1. amorphous SiO2 with an OH coverage of 4.1 nm⁻², etch step (*O)3Si(OH) + SF4(g) → (*O)3SiF + SF3(OH)(g) (SF4 replacing OH), site with one Si atom initially bonded to four O atoms (1.59, 1.61, 1.64, 1.65 Å), 1.45 nm² surface cell: ωB97M-V//r2SCAN+rVV10 (remark: not checked against measurements; one patch of a glass that a learned potential made; one site of one small amorphous model; the surface is metastable, as it has a lower form) adsorption energy E_ads prior to reaction, with negative values for exothermic adsorption -0.47 eV, reaction energy at infinite separation of both reactants and products -0.38 eV, reaction energy ΔE = E(separated products) − E(separated reactants), best site found -0.56 eV, reaction energy before product desorption, relative to the separated reactants -0.60 eV